Q: What does r2SCAN give for Ho2Au2In (P4/mbm)?
A: The unscreened plasma frequency is 4.02 eV, the root-mean-square Fermi velocity is 4.96 ×10⁵ m/s, the ρλ is 16.8 ×10⁻¹⁶ Ω m², the lowest plasma frequency ω_p is 3.02 eV, the largest intraband plasma frequency is 5.51 eV and the ρλ along the most favorable axis is 9.30 ×10⁻¹⁶ Ω m².

Task: estimate the r2SCAN result for Ce2ThO6 (Immm).
Answer: energy spacing of the two uppermost valence bands 0.01 eV

Q: What does r2SCAN+rVV10 give for Ag2ICl2 (Immm)?
A: The interband imaginary permittivity ε″ at 3 eV is 0.19 and the interband imaginary permittivity ε″ at 5 eV is 2.7.

Task: estimate the r2SCAN result for HgAgLi₃ (C2/c, No. 15).
Answer: reflectivity at 450 nm 69 %, reflectivity at 550 nm 75 %, reflectivity at 633 nm 75 % and reflectivity at 650 nm 76 %

Task: estimate the r2SCAN result for C15 ZrFe2 (Fd-3m).
Answer: volume dependence of the magnetic moment, ∂ln m/∂ln V 1.14 and bulk modulus 134 GPa
When it is measured, the bulk modulus is 148.2 GPa (C15 Laves, polycrystal, corrected for porosity, ultrasonic pulse-echo).

Task: estimate the r2SCAN+rVV10 result for Au₂La₆ON (P2₁/c, No. 14).
Answer: shear modulus G 26.8 GPa, Young's modulus (Y) 71.8 GPa, negative ratio of transverse to axial strain 0.34, crystal density 8.27 g/cm^3, bulk modulus 74.3 GPa and elastic anisotropy (universal index) 0.12

Q: What does r2SCAN+rVV10 give for ZrY₃Sb₄ (Cmmm, No. 65)?
A: The mean Bader atomic volume of yttrium is 16.6 Å^3, the mean Bader atomic volume of zirconium is 16.9 Å^3 and the mean Bader atomic volume of antimony is 39.5 Å^3.

Q: What does r2SCAN give for ordered Hf₀.₅Ti₀.₅CoIrZn (P4̄m2, No. 115)?
A: The shortest Co–Zn bond length is 2.59 Å, the shortest Ir–Zn bond length is 2.59 Å, the shortest Ti–Co bond length is 2.59 Å, the shortest Ti–Ir bond length is 2.59 Å and the shortest Hf–Co bond length is 2.66 Å.

Q: What does r2SCAN give for ZnPt₄La (F4̄3m, No. 216)?
A: The mean Bader atomic volume of lanthanum is 18.8 Å^3, the mean Bader atomic volume of platinum is 19.1 Å^3 and the mean Bader atomic volume of zinc is 15.3 Å^3.

Q: What does r2SCAN give for In₂Rh₃Sb (Cmcm, No. 63)?
A: The unscreened plasma frequency is 4.23 eV, the root-mean-square Fermi velocity is 6.40 ×10⁵ m/s, the ρλ is 18.3 ×10⁻¹⁶ Ω m², the lowest plasma frequency ω_p is 2.98 eV, the largest intraband plasma frequency is 4.76 eV and the ρλ along the most favorable axis is 14.6 ×10⁻¹⁶ Ω m².

Q: What does r2SCAN give for Al₄ZnAg₃Ba₂ (P4̄m2, No. 115)?
A: The V/N is 23 A^3/atom.

Task: estimate the r2SCAN+rVV10 result for C₁₃H₈AgF₃N₂O₃S₂ (P1̄, No. 2).
Answer: energy spacing of the two uppermost valence bands 0.12 eV